When monoclinic Li<sub>6</sub>Ce<sub>2</sub>BiAs<sub>3</sub> [Cm, #8] is calculated with PBEsol, the average nearest-neighbor distance around As (CN = 10) is 2.870 Å and the average nearest-neighbor distance around Bi (CN = 10) is 2.952 Å.